DFT results

compound & system & functional & remark & activation free energy at 80 °C (largest rise from the reactants or any earlier minimum) [kJ mol⁻¹] & log10 of the Eyring rate constant per bond (s⁻¹) at 80 °C and 1 M etchant \\
\hline
the aqueous cleavage of the Si-Ge bond of SiH(GeH3)(SiH3)-GeH3 (a cluster model of SiGe) by F⁻ & 3 further explicit waters, etchant at 1 mol/L, associative path & ωB97M-V/SMD//B3LYP-D4 & this method missed its lab check; the change with temperature is unreliable; ωB97M-V's barriers for Ge and SiGe are far above those from measured etch rates & 105.6 & -2.7 \\
cleavage of the Si–N bond by aqueous OH⁻ in the Si(OH)$_3$-NHSi(CH$_3$)$_3$ cluster model of SiCN & associative pathway, 3 additional explicit waters, etchant concentration 1 mol/L & ωB97M-V/SMD//B3LYP-D4 & this method missed its lab check; the change with temperature is unreliable; ωB97M-V's Si-N barriers are far below those from measured etch rates & 64.8 & 3.3 \\
aqueous cleavage of the Al-O bond of [Al(OH)3-OSi(OH)3]⁻ (a cluster model of a silicate of Al) by F⁻ & 1 M etchant, 3 more waters treated explicitly, bond from the metal to the incoming group forms first & ωB97M-V/SMD//B3LYP-D4 & this method missed its lab check; the change with temperature is unreliable; continuum solvation is poor at so high a charge; the metal has fewer neighbors than in many solids, so may react far more easily than its film; the metal may hold too few waters; ωB97M-V's barriers on metals are below measured ones; forms with a further bridge, which can be much lower, were left out & 63.9 & 3.4 \\
Si–N bond-breaking reaction between OH⁻ and a cluster mimicking silicon nitride (Si(OH)$_3$-NH$_2$) under aqueous conditions & no further explicit waters, etchant at 1 mol/L, associative path & ωB97M-V/SMD//B3LYP-D4 & this method missed its lab check; the change with temperature is unreliable; with so few waters the separated reactants lie too high, so the etchant seems too reactive; ωB97M-V's Si-N barriers are far below those from measured etch rates & 86.8 & 0.0 \\